Calculated properties

Cu3Ni4ZrO12 [Im-3] by r²SCAN+U → field gradient Vzz (Cu) -10.1 ×10²¹ V/m², field gradient's asymmetry (Cu) 0.54, quadrupole coupling size (Cu) 53.6 MHz, highest NQR line (Cu) 28.0 MHz, field gradient Vzz (Ni) -1.09 ×10²¹ V/m², field gradient's asymmetry (Ni) 0.00
rubidium potassium barium bromide (Rb₂K₃BaBr₆) [C2/m, monoclinic] by r²SCAN+rVV10 → field gradient Vzz (Rb) 1.68 ×10²¹ V/m², field gradient's asymmetry (Rb) 0.88, quadrupole coupling size (Rb) 5.43 MHz, highest NQR line (Rb) 3.05 MHz, field gradient Vzz (Ba) -1.82 ×10²¹ V/m², field gradient's asymmetry (Ba) 0.39
ordered PdSn₀.₅Ge₀.₅ [P2₁/c, monoclinic] by DFT-r2SCAN → field gradient Vzz (Sn) 7.50 ×10²¹ V/m², field gradient's asymmetry (Sn) 0.78, field gradient Vzz (Ge) -7.09 ×10²¹ V/m², field gradient's asymmetry (Ge) 0.22, quadrupole coupling size (Ge) 33.6 MHz, highest NQR line (Ge) 5.58 MHz
yttrium silver silicide (Y₃Ag₂Si₄) [C2/m, monoclinic] by DFT-r2SCAN → field gradient Vzz (Ag) 12.1 ×10²¹ V/m², field gradient's asymmetry (Ag) 0.04
Y-Mg-Pd-Ag compound Y₃Mg₃Pd₂Ag [P6̄2m, hexagonal] by DFT-r2SCAN → field gradient Vzz (Pd) 8.10 ×10²¹ V/m², field gradient's asymmetry (Pd) 0.00, quadrupole coupling size (Pd) 129 MHz, highest NQR line (Pd) 38.8 MHz, field gradient Vzz (Ag) 2.18 ×10²¹ V/m², field gradient's asymmetry (Ag) 0.00
C₈H₅ClIN₃ [Pna2₁, orthorhombic] by r²SCAN+rVV10 → field gradient Vzz (I) 122 ×10²¹ V/m², field gradient's asymmetry (I) 0.08, quadrupole coupling size (I) 2027 MHz, highest NQR line (I) 607 MHz, field gradient Vzz (Cl) 35.0 ×10²¹ V/m², field gradient's asymmetry (Cl) 0.11
MgRhP [Pnma] by DFT-r2SCAN → field gradient Vzz (Mg) -0.58 ×10²¹ V/m², field gradient's asymmetry (Mg) 0.52, quadrupole coupling size (Mg) 2.79 MHz, highest NQR line (Mg) 0.798 MHz, field gradient Vzz (Rh) 6.94 ×10²¹ V/m², field gradient's asymmetry (Rh) 0.48
scandium carbide (Sc₂C) [Fd3̄m, cubic] by DFT-r2SCAN → field gradient Vzz (Sc) 0.00 ×10²¹ V/m², field gradient Vzz (C) -0.68 ×10²¹ V/m², field gradient's asymmetry (C) 0.00
TiVC [P3m1] by DFT-r2SCAN → field gradient Vzz (Ti) 0.00 ×10²¹ V/m², field gradient Vzz (V) -1.20 ×10²¹ V/m², field gradient's asymmetry (V) 0.00, quadrupole coupling size (V) 1.51 MHz, highest NQR line (V) 0.325 MHz, field gradient Vzz (C) 0.08 ×10²¹ V/m²
LiTl(NO₃)₂ [C2/c, monoclinic] by DFT-r2SCAN → field gradient Vzz (N) -0.61 ×10²¹ V/m², field gradient's asymmetry (N) 0.69, quadrupole coupling size (N) 0.299 MHz, highest NQR line (N) 0.276 MHz
Ca3UP4 [P2/c] by DFT-r2SCAN → field gradient Vzz (U) -7.52 ×10²¹ V/m², field gradient's asymmetry (U) 1
Ti-Nb-Mo compound Ti₅Nb₅Mo₂ [C2/m, monoclinic] by DFT-r2SCAN → field gradient Vzz (Mo) -3.89 ×10²¹ V/m², field gradient's asymmetry (Mo) 0.91, quadrupole coupling size (Mo) 2.07 MHz, highest NQR line (Mo) 0.555 MHz
Ba-Rh-Zn compound BaRh₂Zn₃ [P6/mmm, hexagonal] by DFT-r2SCAN → field gradient Vzz (Ba) 30.1 ×10²¹ V/m², field gradient's asymmetry (Ba) 0.00, quadrupole coupling size (Ba) 172 MHz, highest NQR line (Ba) 85.9 MHz, field gradient Vzz (Rh) 1.10 ×10²¹ V/m², field gradient's asymmetry (Rh) 0.00
Ba-Ca-Pd-Zn compound BaCaPdZn [R3m, rhombohedral] by r²SCAN+rVV10 → field gradient Vzz (Ba) -6.45 ×10²¹ V/m², field gradient's asymmetry (Ba) 0.00, quadrupole coupling size (Ba) 36.8 MHz, highest NQR line (Ba) 18.4 MHz, field gradient Vzz (Ca) 0.52 ×10²¹ V/m², field gradient's asymmetry (Ca) 0.00
Fe-Ni-Rh compound FeNiRh [I4mm, tetragonal] by DFT-r2SCAN → field gradient Vzz (Rh) 3.42 ×10²¹ V/m², field gradient's asymmetry (Rh) 0.00
Er2Cu2In [P4/mbm] by DFT-r2SCAN → field gradient Vzz (Cu) 4.27 ×10²¹ V/m², field gradient's asymmetry (Cu) 0.84, quadrupole coupling size (Cu) 22.7 MHz, highest NQR line (Cu) 12.6 MHz, field gradient Vzz (In) 9.95 ×10²¹ V/m², field gradient's asymmetry (In) 0.00
LaPdAuGe2 [P4/nmm] by DFT-r2SCAN → field gradient Vzz (La) 2.59 ×10²¹ V/m², field gradient's asymmetry (La) 0.00, quadrupole coupling size (La) 12.9 MHz, highest NQR line (La) 2.76 MHz
Ba-Pd-Pt-In compound Ba₈Pd₂PtIn [P2/m, monoclinic] by DFT-r2SCAN → field gradient Vzz (Pd) -3.25 ×10²¹ V/m², field gradient's asymmetry (Pd) 0.27, quadrupole coupling size (Pd) 51.8 MHz, highest NQR line (Pd) 15.3 MHz, field gradient Vzz (In) 8.55 ×10²¹ V/m², field gradient's asymmetry (In) 0.84
Hf-Pd-Ga compound HfPdGa₂ [P4/mmm, tetragonal] by DFT-r2SCAN → field gradient Vzz (Hf) 5.30 ×10²¹ V/m², field gradient's asymmetry (Hf) 0.00, quadrupole coupling size (Hf) 432 MHz, highest NQR line (Hf) 92.5 MHz, field gradient Vzz (Pd) -0.42 ×10²¹ V/m², field gradient's asymmetry (Pd) 0.00
C₁₈H₁₈INOS [P1̄, triclinic] by r²SCAN+rVV10 → field gradient Vzz (I) 1.77 ×10²¹ V/m², field gradient's asymmetry (I) 0.98, quadrupole coupling size (I) 29.5 MHz, highest NQR line (I) 7.83 MHz
calcium yttrium silicide (CaY₂Si₂) [P4/mbm, tetragonal] by DFT-r2SCAN → field gradient Vzz (Si) 2.91 ×10²¹ V/m², field gradient's asymmetry (Si) 0.23
Rb₂ThI₄Cl₂ [C2/m, monoclinic] by r²SCAN+rVV10 → field gradient Vzz (Cl) 2.40 ×10²¹ V/m², field gradient's asymmetry (Cl) 0.84, quadrupole coupling size (Cl) 4.75 MHz, highest NQR line (Cl) 2.64 MHz
strontium manganese oxide (SrMnO₃) [P6₃mc, hexagonal] by r²SCAN+U → field gradient Vzz (Sr) 3.86 ×10²¹ V/m², field gradient's asymmetry (Sr) 0.00, quadrupole coupling size (Sr) 28.5 MHz, highest NQR line (Sr) 4.74 MHz, field gradient Vzz (Mn) -2.12 ×10²¹ V/m², field gradient's asymmetry (Mn) 0.00
ScFeCo2Sb2 [Pmn21] by DFT-r2SCAN → field gradient Vzz (Sc) 0.87 ×10²¹ V/m², field gradient's asymmetry (Sc) 0.39, quadrupole coupling size (Sc) 4.61 MHz, highest NQR line (Sc) 0.971 MHz, field gradient Vzz (Fe) 0.59 ×10²¹ V/m², field gradient's asymmetry (Fe) 0.27
Sr-Rh-Pd-Bi compound Sr₂RhPdBi₂ [Ibam, orthorhombic] by r²SCAN+rVV10 → field gradient Vzz (Sr) 0.62 ×10²¹ V/m², field gradient's asymmetry (Sr) 0.64, quadrupole coupling size (Sr) 4.56 MHz, highest NQR line (Sr) 0.735 MHz, field gradient Vzz (Rh) 3.39 ×10²¹ V/m², field gradient's asymmetry (Rh) 0.65
nickel iron sulfide (Ni₈FeS₈) [Fm3̄m, cubic] by DFT-r2SCAN → field gradient Vzz (Ni) -5.62 ×10²¹ V/m², field gradient's asymmetry (Ni) 0.11, quadrupole coupling size (Ni) 22.0 MHz, highest NQR line (Ni) 11.0 MHz
ordered Rb₃.₅Na₀.₅ZnO₃ [P1̄, triclinic] by DFT-r2SCAN → field gradient Vzz (Na) 1.24 ×10²¹ V/m², field gradient's asymmetry (Na) 0.36, quadrupole coupling size (Na) 3.11 MHz, highest NQR line (Na) 1.59 MHz
lindbergite (MnC₂O₄·2H₂O) by r²SCAN+U+rVV10 → field gradient Vzz (Mn) 4.34 ×10²¹ V/m², field gradient's asymmetry (Mn) 0.74, quadrupole coupling size (Mn) 34.7 MHz, highest NQR line (Mn) 9.57 MHz, field gradient Vzz (C) 3.62 ×10²¹ V/m², field gradient's asymmetry (C) 0.29
cadmium antimonide (CdSb₂) [P4₃2₁2, tetragonal] by r²SCAN+rVV10 → field gradient Vzz (Cd) -3.04 ×10²¹ V/m², field gradient's asymmetry (Cd) 0.73
Ca-In-Sn compound Ca₂InSn₂ [P4/mbm, tetragonal] by DFT-r2SCAN → field gradient Vzz (Ca) 1.33 ×10²¹ V/m², field gradient's asymmetry (Ca) 0.68, quadrupole coupling size (Ca) 1.32 MHz, highest NQR line (Ca) 0.268 MHz, field gradient Vzz (In) -2.64 ×10²¹ V/m², field gradient's asymmetry (In) 0.00
yttrium silver scandium sulfide (Y₃Ag₄ScS₈) [R3̄m, rhombohedral] by r²SCAN+rVV10 → field gradient Vzz (Y) 2.91 ×10²¹ V/m², field gradient's asymmetry (Y) 0.08, field gradient Vzz (Sc) 0.66 ×10²¹ V/m², field gradient's asymmetry (Sc) 0.00, quadrupole coupling size (Sc) 3.52 MHz, highest NQR line (Sc) 0.754 MHz
CsMoO(P₂O₇) [P2₁/c, monoclinic] by r²SCAN+U → field gradient Vzz (Cs) 6.01 ×10²¹ V/m², field gradient's asymmetry (Cs) 0.49, quadrupole coupling size (Cs) 0.499 MHz, highest NQR line (Cs) 0.104 MHz, field gradient Vzz (Mo) 5.29 ×10²¹ V/m², field gradient's asymmetry (Mo) 0.54